Si-terminated bare CoSi₂(111) surface (outermost trilayer Si-Co-Si), surface Co atom (bonded to 7 Si, and to Cl of the adsorbate; 0.4 Å below the adsorbate-free surface's top heavy atom) beside intact adsorbed MoOCl4, adsorbate coverage of 0.91 per nm²
functional: r2SCAN on r2SCAN+rVV10 geometries
remark: partly dissociated, with a bond stretched by over 18%; at best metastable, as a reacted form is lower
Bader effective charge of cobalt in the ground state: -0.74 e
Bader charge of Co with the core hole (hole charge included): -0.50 e